Q: What does DFT-PBEsol give for LuSrSb (space group I4/mmm) (remark: without LO-TO splitting)?
A: The top zone-centre optical mode is 130 cm^-1.

Q: What does DFT-PBEsol give for Zr2Si2TeSe (space group P4mm) (+2% biaxial strain in the (110) plane) (remark: without LO-TO splitting)?
A: The top zone-centre optical mode is 330 cm^-1.